Simulation summary

| Formula | Space group | System | Method | ⁶⁹Ga quadrupolar coupling constant C_Q [MHz] | Spin density integrated over the atom's Voronoi cell [electrons] |
|---|---|---|---|---|---|
| α-gallium(III) nitride | - | B–Li defect pair (BGa–LiGa), charge -1, spin 1/2, about C1 symmetry, nucleus: Ga with 4 N at 1.93 to 2.00 Å, 4.38 Å from the atom with the most spin | PBEsol on HSE06 geometries | 8.76 | 0.013 |
| beta-gallia | No. 12 | Cl–N defect pair (ClO–NO), charge +1, spin 1/2, on the O site with 3 Ga at a mean 1.91 Å and the O site with 3 Ga at a mean 1.87 Å, about C1 symmetry, nucleus: Ga with 3 O at 1.83 to 1.86 Å and 1 N at 1.90 Å, 1.9 Å from the atom with the most spin | PBEsol on HSE06 geometries | 14.0 | 0.000 |